Computed values

Within r²SCAN, CrAl (P4/nmm) is found to have a Cr 3d projected DOS at the Fermi level (states/eV per Cr atom) of 0.54 and an Al 3p projected DOS at the Fermi level (states/eV per Al atom) of 0.11. Pd12Cu6Te (R-3) was studied in r²SCAN, where its Pd 4d projected DOS at the Fermi level (states/eV per Pd atom) equals 0.77, its Cu 3d projected DOS at the Fermi level (states/eV per Cu atom) equals 0.22, its Te 5s projected DOS at the Fermi level (states/eV per Te atom) equals 0.15 and its Te 5p projected DOS at the Fermi level (states/eV per Te atom) equals 0.51. Within r²SCAN, Y3Mg3Ir2Pt (P-62m) is found to have an Y 4d projected DOS at the Fermi level (states/eV per Y atom) of 0.80, an Ir 5d projected DOS at the Fermi level (states/eV per Ir atom) of 0.36 and a Pt 5d projected DOS at the Fermi level (states/eV per Pt atom) of 0.12. Mn2FeS4 (Imma) was studied in r²SCAN, where its Mn 3d projected DOS at the Fermi level (states/eV per Mn atom) equals 0.20, its Fe 3d projected DOS at the Fermi level (states/eV per Fe atom) equals 0.58 and its S 3p projected DOS at the Fermi level (states/eV per S atom) equals 0.20. Within r²SCAN, Li2AuSb (F-43m) is found to have an Au 5d projected DOS at the Fermi level (states/eV per Au atom) of 0.017, a Sb 5s projected DOS at the Fermi level (states/eV per Sb atom) of 0.026 and a Sb 5p projected DOS at the Fermi level (states/eV per Sb atom) of 0.076. La3ZnO (Cmcm) was studied in r²SCAN+rVV10, where its La 5d projected DOS at the Fermi level (states/eV per La atom) equals 0.83, its La 4f projected DOS at the Fermi level (states/eV per La atom) equals 0.092, its Zn 3d projected DOS at the Fermi level (states/eV per Zn atom) equals 0.012 and its O 2p projected DOS at the Fermi level (states/eV per O atom) equals 0.038. Ag4InAl2 (P3m1) was studied in r²SCAN, where its Ag 4d projected DOS at the Fermi level (states/eV per Ag atom) equals 0.047, its In 5s projected DOS at the Fermi level (states/eV per In atom) equals 0.11, its In 5p projected DOS at the Fermi level (states/eV per In atom) equals 0.31 and its Al 3p projected DOS at the Fermi level (states/eV per Al atom) equals 0.28. Within r²SCAN+rVV10, LaFeB (P4/nmm) is found to have a La 5d projected DOS at the Fermi level (states/eV per La atom) of 0.44, a La 4f projected DOS at the Fermi level (states/eV per La atom) of 0.045, a Fe 3d projected DOS at the Fermi level (states/eV per Fe atom) of 0.32 and a B 2p projected DOS at the Fermi level (states/eV per B atom) of 0.097.